Calculated properties

[DD-PBE0 on HSE06 geometries] α-quartz silicon(IV) oxide (P3₂21), Mg_{Si}-Cuᵢ complex, charge +2, spin 3/2, about C1 symmetry, nucleus: Mg with 4 O at 1.91 to 1.95 Å, part of the defect, 1.95 Å from the atom with the most spin (remark: the isotropic part lacks core polarization): ²⁵Mg isotropic hyperfine coupling constant = 2.84 MHz, b(²⁵Mg) = (A∥ − a)/2 = 0.06 MHz
[DD-PBE0 on HSE06 geometries] MgO (Fm-3m), N on O's site next to N on O's site, charge +2, spin 1, about D2h symmetry, nucleus: Mg with 5 O at 2.03 to 2.11 Å and 1 N at 2.34 Å, 2.34 Å from the atom with the most spin, mean of 4 alike (remark: the isotropic part lacks core polarization): ²⁵Mg isotropic hyperfine coupling constant = -2.50 MHz, b(²⁵Mg) = (A∥ − a)/2 = -0.54 MHz
[r2SCAN on HSE06 geometries] β-Ga2O3 (C2/m), Hf on Ga's site next to Mg on Ga's site, charge +1, spin 1/2, on the Ga site with 6 O at a mean 2.00 Å and the Ga site with 6 O at a mean 2.00 Å, about C1 symmetry, nucleus: Mg with 6 O at 1.98 to 2.12 Å, part of the defect, 2.12 Å from the atom with the most spin (remark: the isotropic part lacks core polarization): ²⁵Mg isotropic hyperfine coupling constant = 2.12 MHz, b(²⁵Mg) = (A∥ − a)/2 = -0.20 MHz
[PBEsol on HSE06 geometries] gallium mononitride (GaN), Ca_{Ga}-Mg_{Ga} complex, charge -1, spin 1/2, about Cs symmetry, nucleus: Mg with 4 N at 2.01 to 2.09 Å, part of the defect, 2.09 Å from the atom with the most spin (remark: the isotropic part lacks core polarization): ²⁵Mg isotropic hyperfine coupling constant = 2.93 MHz, b(²⁵Mg) = (A∥ − a)/2 = -0.21 MHz
[DFT-HSE06] cubic diamond (carbon), Mg_{C}-O_{C} complex, charge +2, spin 1, about C3v symmetry, nucleus: Mg with 1 O at 1.77 Å and 11 C at 1.87 to 2.57 Å, part of the defect, 1.87 Å from the atom with the most spin (remark: the isotropic part lacks core polarization): ²⁵Mg isotropic hyperfine coupling constant = 16.9 MHz, b(²⁵Mg) = (A∥ − a)/2 = 3.49 MHz
[PBEsol on HSE06 geometries] bixbyite diindium trioxide (Ia-3), Ga_{In}-Mg_{In} complex, charge 0, spin 1/2, on the In site with 6 O at a mean 2.18 Å and the In site with 6 O at a mean 2.19 Å, about C1 symmetry, nucleus: Mg with 6 O at 2.09 to 2.19 Å, part of the defect, 2.15 Å from the atom with the most spin (remark: a lower, rearranged state exists; the isotropic part lacks core polarization): ²⁵Mg isotropic hyperfine coupling constant = 2.89 MHz, b(²⁵Mg) = (A∥ − a)/2 = -0.14 MHz
[PBEsol on HSE06 geometries] α-aluminum(III) oxide, Hf_{Al}-Mg_{Al} complex, charge -1, spin 1/2, about C3 symmetry, nucleus: Mg with 6 O at 1.96 to 2.13 Å, part of the defect, 2.78 Å from the atom with the most spin (remark: the isotropic part lacks core polarization): ²⁵Mg isotropic hyperfine coupling constant = -1.94 MHz, b(²⁵Mg) = (A∥ − a)/2 = -0.35 MHz
[DFT-HSE06] α-quartz germanium(IV) oxide, Mg_{Ge} center, charge -1, spin 1/2, about C2 symmetry, nucleus: Mg with 4 O at 1.87 to 1.97 Å, part of the defect, 1.96 Å from the atom with the most spin (remark: the isotropic part lacks core polarization): ²⁵Mg isotropic hyperfine coupling constant = 4.24 MHz, b(²⁵Mg) = (A∥ − a)/2 = 0.13 MHz
[r2SCAN on HSE06 geometries] monoclinic hafnium(IV) oxide (P2₁/c), Mg_{Hf}-Nb_{Hf} complex, charge -2, spin 1/2, about C1 symmetry, nucleus: Mg with 6 O at 2.05 to 2.28 Å, part of the defect, 3.78 Å from the atom with the most spin (remark: the isotropic part lacks core polarization): ²⁵Mg isotropic hyperfine coupling constant = -1.03 MHz, b(²⁵Mg) = (A∥ − a)/2 = -0.14 MHz
[PBEsol on HSE06 geometries] beta-Si3N4 (P63/m), B on Si's site next to Mg on Si's site, charge 0, spin 1/2, about C1 symmetry, nucleus: Mg with 4 N at 1.90 to 2.06 Å, part of the defect, 2.06 Å from the atom with the most spin (remark: the isotropic part lacks core polarization): ²⁵Mg isotropic hyperfine coupling constant = 1.58 MHz, b(²⁵Mg) = (A∥ − a)/2 = -0.50 MHz
[PBEsol on HSE06 geometries] 4H-carborundum (P6₃mc), defect pair of Mg replacing Si and vanadium replacing Si, 4H polytype, charge 0, spin 1/2, on the hexagonal site of Si and the quasi-cubic site of Si, about C1 symmetry, nucleus: Mg with 4 C at 2.06 to 2.16 Å, part of the defect, 2.16 Å from the atom with the most spin (remark: rough, as it's sensitive to the k-mesh; the isotropic part lacks core polarization): ²⁵Mg isotropic hyperfine coupling constant = 3.31 MHz, b(²⁵Mg) = (A∥ − a)/2 = -2.77 MHz
[PBEsol on HSE06 geometries] indium gallium zinc oxide (InGaZnO₄) (P2/m), Li_{Zn}-Mg_{Zn} complex, Ga and Zn ordered in rows, charge 0, spin 1/2, about C1 symmetry, nucleus: Mg with 5 O at 1.97 to 2.17 Å, part of the defect, 4.1 Å from the atom with the most spin (remark: the isotropic part lacks core polarization): ²⁵Mg isotropic hyperfine coupling constant = 0.20 MHz, b(²⁵Mg) = (A∥ − a)/2 = -0.06 MHz
[PBEsol on HSE06 geometries] wurtzite AlN (P63mc), Mg on Al's site next to Zr on Al's site, charge -1, spin 1/2, about Cs symmetry, nucleus: Mg with 4 N at 2.00 to 2.07 Å, part of the defect, 2.94 Å from the atom with the most spin (remark: the isotropic part lacks core polarization): ²⁵Mg isotropic hyperfine coupling constant = -0.02 MHz, b(²⁵Mg) = (A∥ − a)/2 = 0.19 MHz